Simulation summary

tetragonal Mo2Tc (P42/mmc) by r2SCAN+rVV10 -> density 10.52 g/cm³, energy above competing phases 36 meV/atom, cohesive energy 6.15 eV/atom, states at Fermi level 0.92 per eV per atom
TiPt5Zn2 (P4/mmm) by r²SCAN -> density 16.39 g/cm³, energy above competing phases 8 meV/atom, cohesive energy 5.27 eV/atom, states at Fermi level 0.23 per eV per atom
cubic LuYPt6 (Fm-3m) by r²SCAN -> density 17.59 g/cm³, energy above competing phases 2 meV/atom, cohesive energy 6.38 eV/atom, states at Fermi level 0.74 per eV per atom
orthorhombic Sc3TiB8 (Cmmm) by r²SCAN -> density 3.75 g/cm³, energy above competing phases 146 meV/atom, cohesive energy 6.33 eV/atom, states at Fermi level 0.29 per eV per atom
tetragonal KMgSbTe (P4/nmm) by r²SCAN -> density 3.84 g/cm³, energy above competing phases 276 meV/atom, cohesive energy 2.46 eV/atom, states at Fermi level 0.44 per eV per atom
hexagonal Ho5CuBi3 (P63/mcm) by r²SCAN -> density 10.76 g/cm³, energy above competing phases 54 meV/atom, states at Fermi level 0.88 per eV per atom
hexagonal TiAl2B6 (P6/mmm) by r²SCAN -> density 3.63 g/cm³, energy above competing phases 24 meV/atom, cohesive energy 5.84 eV/atom, states at Fermi level 0.13 per eV per atom
Pb2SiS4 (Fddd) by r2SCAN+rVV10 -> density 5.20 g/cm³, energy above competing phases 43 meV/atom, cohesive energy 4.04 eV/atom; vs observed: Pb2SiS4 (monoclinic, P21/c): density 5.51 g/cm³ (calculated from X-ray cell)
orthorhombic ThSbI (Pmmn) by optB86b-vdW -> density 6.58 g/cm³, energy above competing phases 230 meV/atom
Cs3Ag (P-62m) by r²SCAN -> density 2.47 g/cm³, energy above competing phases 52 meV/atom, cohesive energy 1.18 eV/atom, states at Fermi level 0.78 per eV per atom
ScMn (P4/mmm) by r²SCAN -> density 4.27 g/cm³, energy above competing phases 55 meV/atom, cohesive energy 3.68 eV/atom, states at Fermi level 0.76 per eV per atom
hexagonal Pt2SnBi (P-6m2) by r²SCAN -> density 13.79 g/cm³, energy above competing phases 26 meV/atom, cohesive energy 4.64 eV/atom, states at Fermi level 0.37 per eV per atom
monoclinic NaDy3Mn4B16 (Pm) by r²SCAN -> density 6.57 g/cm³, energy above competing phases 50 meV/atom, states at Fermi level 0.17 per eV per atom
rhombohedral Y6Sc7Te8Se6 (R-3) by r²SCAN -> density 5.52 g/cm³, energy above competing phases 85 meV/atom, cohesive energy 4.82 eV/atom, states at Fermi level 0.43 per eV per atom
hexagonal Rh6Sn5Bi (P-6) by r²SCAN -> density 9.91 g/cm³, energy above competing phases 41 meV/atom, cohesive energy 4.67 eV/atom, states at Fermi level 0.31 per eV per atom
tetragonal RbHgCd2Te3 (P42/mnm) by r²SCAN -> density 5.70 g/cm³, energy above competing phases 26 meV/atom, cohesive energy 2.08 eV/atom
rhombohedral SrAl3 (R-3m) by r²SCAN -> density 3.19 g/cm³, energy above competing phases 42 meV/atom, cohesive energy 3.38 eV/atom, states at Fermi level 0.43 per eV per atom
Cu2ZnSiTeS3 (Cm) by r²SCAN -> density 4.65 g/cm³, energy above competing phases 50 meV/atom, cohesive energy 3.65 eV/atom
Mn5Fe2H13 (P-31c) by r²SCAN -> density 4.47 g/cm³, energy above competing phases 29 meV/atom, cohesive energy 2.87 eV/atom, states at Fermi level 0.21 per eV per atom
Li15Al2N2 (P3m1), no spin by r²SCAN -> density 0.86 g/cm³, cohesive energy 2.44 eV/atom, states at Fermi level 0.367 per eV per atom
LiInS2 (Pna21) by r²SCAN -> density 3.37 g/cm³, energy above competing phases -63 meV/atom, cohesive energy 3.61 eV/atom; vs observed: density 3.54 g/cm³ (orthorhombic)
hexagonal NaZnSnSb (P61) by r²SCAN -> density 5.05 g/cm³, cohesive energy 2.31 eV/atom
orthorhombic Ni3O4 (Cmmm) by r2SCAN+U -> density 5.75 g/cm³, energy above competing phases 10 meV/atom
rhombohedral Cu3HfTa3O11 (R-3c) by r2SCAN+U -> density 8.44 g/cm³, energy above competing phases 25 meV/atom